Computed values

formula	case	functional	remark	defect-induced change in the 4f binding energy of one tungsten atom 3.5 Å from the center of the defect (initial-state model, relative to the perfect crystal) [eV]	defect-induced change in the 4f binding energy of one tungsten atom 3.6 Å from the center of the defect (initial-state model, relative to the perfect crystal) [eV]	defect-induced change in the 3d binding energy of one selenium atom 3.6 Å from the center of the defect (initial-state model, relative to the perfect crystal) [eV]	ΔE_B(Se 3d) relative to the perfect crystal (initial state, mean of 2 atoms 4.2 Å from the defect centre) [eV]	ΔE_B(Se 3d) relative to the perfect crystal (initial state, mean of 2 atoms 4.3 Å from the defect centre) [eV]	defect-induced change in the 3d binding energy of one selenium atom 4.8 Å from the center of the defect (initial-state model, relative to the perfect crystal) [eV]
2H-WSe₂	Se vacancy paired with N incorporated on the Se sublattice, 2H stacking, cell parameters taken from experiment, defect charge -1	DFT-r2SCAN	such values missed their lab check, which had only other elements; the ground state's spin is unsure	-0.43	-0.29	-0.35	-0.33	-0.39	-0.33